[r²SCAN+U shifted to the HSE06 gap] lithium nickel oxide [C2/m, monoclinic]: n(589 nm) at 28° from c = 2.27, 589 nm refractive index along an indicatrix axis inclined at 50° to a = 2.64, n_b(589 nm) = 2.85
[r²SCAN] Pd3Pr2Ge5 [Ibam, orthorhombic]: average Bader volume of Pr = 20.6 Å³, average Bader volume of Pd = 19.7 Å³, average Bader volume of Ge = 18.4 Å³
[r²SCAN+rVV10] HgSn2Bi2 [P4/mbm]: volume per atom = 29.9 Å³/atom
[r²SCAN] Tb2Pd2Sn [P4/mbm]: average Bader volume of Tb = 17.0 Å³, average Bader volume of Pd = 23.4 Å³, average Bader volume of Sn = 28.9 Å³